Simulation summary

uncoated rutile-phase TiO2(110), ordered monolayer of the thiol C11H24S (R-SH → RS* + H*, R = undecyl, H* on a surface anion), coverage 5.23 molecules nm⁻², 2 per surface cell
functional: BEEF-vdW on rev-vdW-DF2 geometries
remark: this kind of calculation missed its lab check; sensitive to the slab's thickness; such changes were mostly too negative; not every molecule is bonded to the surface; protons moved, so the layer isn't quite the equation's product
vacuum level shift ΔE_vac on coating, excluding band bending: -0.91 eV

gaseous VO(OiPr)2, name: diisopropoxooxovanadium
functional: binary-encounter-Bethe (BEB) theory on Hartree-Fock orbitals with an ωB97M-V threshold
remark: not checked against measurements
total electron-impact ionization cross section at 12 eV: 0.279 Å²

MoS2, recoiling Mo atom, 2H polytype, bonded to 6 S, 150-atom cell at 0 K, at r2SCAN+rVV10's lattice, kicked along [1 -0.71 -0.29 -0.73], 24° from pointing at a bonded neighbour, on a line that passes 1.0 Å from the S atom 2.2 Å ahead, one trajectory after a recoil of 20.6 eV
functional: r2SCAN molecular dynamics
potential energy increase ΔU with respect to the ideal lattice after 70.85 fs: 14.48 eV
potential energy increase ΔU with respect to the ideal lattice after 100.66 fs: 14.56 eV
potential energy increase ΔU with respect to the ideal lattice after 155.01 fs: 16.77 eV
potential energy increase ΔU with respect to the ideal lattice after 227.6 fs: 16.19 eV
potential energy increase ΔU with respect to the ideal lattice after 341 fs: 13.34 eV
potential energy increase ΔU with respect to the ideal lattice after 509.85 fs: 13.29 eV

c-BN, point defect B_N, charge -1, spin 1/2, about C3v symmetry, nucleus: B with 4 B at 1.60 to 1.73 Å, part of the defect and with the most spin
functional: PBEsol on HSE06 geometries
isotropic hyperfine parameter a for ¹¹B: 15.7 MHz
¹¹B anisotropic hyperfine constant b (A∥ = a + 2b): 29.6 MHz
¹¹B quadrupolar coupling constant CQ: 3.45 MHz
site spin magnetisation (Voronoi-cell integration): 0.330 electrons

amorphous In-Ga mixed oxide with a molar In-to-Ga ratio of 1:1, In atom (bonded to 6 O; 3.44 Å from the defect) at an O vacancy with one H 3.0 Å away (charge +1; as H on metal; the missing O was bonded to 2 In and 2 Ga; the metals nearest to the vacant site are In at 2.2 Å, Ga at 2.4 Å, Ga at 2.4 Å, In at 2.8 Å and Ga at 3.4 Å)
functional: DFT-r2SCAN
remark: not checked against measurements; a learned potential made the glass; without the cell's charged background, about 0.2 eV higher per unit of positive charge; with the core hole its sign may differ
initial-state In 1s core-level binding energy shift relative to the In average in the defect-free film: 0.20 eV
initial-state In 1s core-level shift (CLS) from the same atom's binding energy in the pristine structure: -0.06 eV

WSi2 (space group I4/mmm), point defect S_i, S2 partial pressure of 1 bar, provided no compound precipitates
functional: DFT-r2SCAN
remark: not checked against measurements
log₁₀ solubility of S (S/host atomic ratio) at 100 °C: -94.7
log₁₀ solubility of S (S/host atomic ratio) at 400 °C: -54.9
log₁₀ solubility of S (S/host atomic ratio) at 800 °C: -36.3

cleavage of adsorbed Si2H6 into 2 surface-bound SiH3 fragments on the (111) surface of iridium already carrying 3.1 acetylacetonate groups per square nanometer, 1.61 nm² cell, acac: acetylacetonate
functional: optB88-vdW//rev-vdW-DF2
remark: not checked against measurements; it may split as it lands; a bond is so stretched that an adsorbate may be little more than its pieces; the layer rearranges into a higher form than its reference, and a lower one may exist; the layer has a lower arrangement that the search missed; the search may have missed a lower arrangement of the layer
energy of reaction with all species adsorbed separately: -2.30 eV

wurtzite AlN, point defect Al_N, N↑ − N↓ equivalent to 1 μB at q = -1 and 0 μB at q = -2
functional: DFT-r2SCAN
remark: such barriers missed their lab check, and real ones can be far lower
classical barrier to electron trapping by the defect in charge state -1, from configuration-coordinate curves: 0.00 eV
Marcus activation energy for electron capture by the defect in charge state -1: 0.00 eV